WHfSiGe₃ (space group C2) | PBEsol | density of states within about 0.2 eV of the Fermi level: 0.373 states/eV per atom